Simulation summary

Crystal  Symmetry  Case  Functional  Largest spin moment on one atom [μB]
HfTaV2O6  R3  on the lattice of TiTaV2O6  HSE06  2.504